We ran r2SCAN+rVV10 on the ligand transfer O* + MoF6 → O-MoF5* + F*, which hands F to a top Zn atom (originally bonded to 3 O) on ZnO(10-10) (wurtzite, P6_3mc, bare surface) (cell area 1.34 nm²) (remark: the saddle may be that of another motion) and found that its F-Zn separation at the saddle point (bond formed in the reaction) is 2.06 angstrom, its Mo-O separation at the saddle point (bond formed in the reaction) is 1.79 angstrom, its molybdenum-fluorine distance in the transition-state geometry, for the bond that breaks is 3.11 angstrom and its lower-bound estimate of the imaginary harmonic frequency at the transition state is 43 cm-1.